Q: What does HISS + one-dimensional multiphonon theory with HSE06 coupling give for the C(Si)–Zn(Si) center in Si (elemental silicon) (M_tot = 1 μ_B at q = -1, M_tot = 0 μ_B at q = -2) (remark: such values missed their lab check badly, and real capture can be far faster)?
A: The σn(T = 300 K) for direct multiphonon capture of an electron at a defect of charge -1 is 7.9e-19 cm².

Q: What does r²SCAN + one-dimensional multiphonon theory with HSE06 coupling give for Bi(Si) in β-trisilicon tetranitride (M_tot = 1 μ_B at q = -2, M_tot = 0 μ_B at q = -3) (remark: it has rearranged away from the named sites; one vibration describes it poorly; the repulsion is overstated; depends on where the coupling is taken; such values missed their lab check badly, and real capture can be far faster)?
A: The σn(T = 300 K) for direct multiphonon capture of an electron at a defect of charge -2 is 4.5e-21 cm².